{"formula": "bixbyite yttrium oxide", "case": "Ca_Y–Ca_Y complex, charge -1, spin 1/2, on the Y site with 6 O at a mean 2.28 Å and the Y site with 6 O at a mean 2.28 Å, about C1 symmetry, nucleus: Ca with 6 O at 2.30 to 2.49 Å, part of the defect, 2.49 Å from the atom with the most spin", "xc": "PBEsol on HSE06 geometries", "remark": "this charge is never the stable one", "eQV_zz/h for ⁴³Ca [MHz]": -3.65, "atomic spin population (Voronoi partitioning) [electrons]": -0.003}